Formula & Space group & Functional & Calculated band gap [eV] \\
\hline
HfSnO4 (hafnium tin oxide) & I4_1/amd, tetragonal & DFT-HSE06 & 4.3 \\